Simulation summary

We ran rev-vdW-DF2 on breaking of the H–I bond of surface-bound HI, giving H* and I*, on Ir(111) predosed to 5.8 I per nm² (in-plane cell area 1.03 nm²) and found that its I-H distance in the transition state (breaking bond) is 2.16 Å, its magnitude of the transition state's imaginary frequency (rigid slab) is 282 cm-1, its net Bader charge on the adsorbate in the transition state is -0.31 e and its zero-point correction to the forward barrier is -0.02 eV.